compound  space group  system  method  magnetic moment per atom [μ_B/atom]
VPb₂Br₆  C2/m  using the VPb₂I₆ cell parameters  HSE06  0.33
Ba₃FeBi₂O₉  P3̄m1  at 3 GPa  PBEsol  0.23